Al4BaO7(010) in Pnma, Al-terminated, with 2 O beneath, from the bulk band edges by r²SCAN → electron affinity 2.21 eV
HfS2 in Fd-3m, Hf vacancy by r²SCAN with HSE06 band edges (remark: further charges may be stable) → transition level above valence band (+2/0) 0.54 eV, transition level below conduction band (+2/0) 0.89 eV, transition level above valence band (0/-2) 0.99 eV, transition level below conduction band (0/-2) 0.44 eV, transition level above valence band (-2/-4) 1.05 eV, transition level below conduction band (-2/-4) 0.39 eV
rutile GeO2, Si–Si complex (Si_Ge–Si_Ge) by r²SCAN → binding energy (positive if they attract) (Si_Ge(0) + Si_Ge(0) → Si_Ge–Si_Ge(0)) -0.03 eV
C in Fd-3m, Be on C's site next to a vacancy of C by HSE06 → binding energy (positive if they attract) (Be_C(0) + v_C(+1) → Be_C–v_C(+1)) 4.50 eV, binding energy (positive if they attract) (Be_C(0) + v_C(0) → Be_C–v_C(0)) 5.20 eV, binding energy (positive if they attract) (Be_C(-1) + v_C(0) → Be_C–v_C(-1)) 4.29 eV, binding energy (positive if they attract) (Be_C(-2) + v_C(0) → Be_C–v_C(-2)) 3.86 eV
MnOs2F12 in P-1 by r²SCAN+U+rVV10 → sizes of spin moments (with spin-orbit coupling, Mn) 4.21 μB, sizes of spin moments (with spin-orbit coupling, Os) 1.27 μB
BaPF7(010) in P-1, terminated by a half-occupied layer of F, with F beneath, from the bulk band edges by HSE06 → ionization energy 9.88 eV
ordered Ga0.2Al0.8P in Imm2, C incorporated on the P sublattice (C_P), 4d site at (0, 0.3, 0.75), at the chemical potential limit giving the lowest defect formation energy by r²SCAN with HSE06 band edges → formation energy with Fermi level at valence band top (charge 0) 2.19 eV, formation energy with Fermi level at valence band top (charge -1) 2.27 eV
Cu3Sb0.125As0.875S4 in I-42m, configurationally random alloy by HSE06 → theoretical band gap with spin-orbit coupling 0.69 eV, theoretical least direct gap 0.81 eV, theoretical gap bowing 0.06 eV
wurtzite AlN, Be–Zn complex (Be_Al–Zn_Al) by PBE0 → transition level above valence band (+1/0) 0.49 eV, transition level above valence band (0/-1) 1.23 eV, transition level above valence band (-1/-2) 2.13 eV
zinc-blende BAs, Be–vacancy complex (Be_B–V_As) by HSE06 (remark: Be_B–v_As(-1) can rearrange into a lower defect; Be_B–v_As can rearrange into a lower defect; v_As(0) can rearrange into a lower defect) → binding energy (positive if they attract) (Be_B(-1) + v_As(0) → Be_B–v_As(-1)) 1.21 eV
fluorite CaF2, O incorporated on the F sublattice (O_F) by r²SCAN (remark: the host may rearrange around O_F(+2); the host may rearrange around O_F(+1)) → transition level above valence band (+2/+1) -0.09 eV
C2H4K2N2O5 in P21/c, N vacancy (V_N), 4e site (0.26, 0.51, 0.52) by r²SCAN+rVV10 with HSE06 band edges → transition level above valence band (+1/0) 1.61 eV, transition level below conduction band (+1/0) 2.89 eV, transition level above valence band (0/-1) 3.82 eV, transition level below conduction band (0/-1) 0.68 eV